Calculated properties

| compound | symmetry | functional | remark | result |
|---|---|---|---|---|
| Mn5CrNb2B2 | P4/mbm | r²SCAN | metallic, and in good metals electrons carry most of the heat | bulk-to-shear modulus ratio 1.14; vl 6.18 km s⁻¹; vt 3.94 km s⁻¹; vm 4.33 km s⁻¹; θ_Debye 566 K; lower limit of lattice thermal conductivity 1.5 W/m·K |
| La2Ir3PtSi4 | P-4m2 | r²SCAN | - | occupation n_5d per Pt atom 8.9; centre of gravity of the occupied Pt 5d states with respect to the Fermi energy -4.46 eV; occupation n_3p per Si atom 2.7; centre of gravity of the occupied Si 3p states with respect to the Fermi energy -4.03 eV |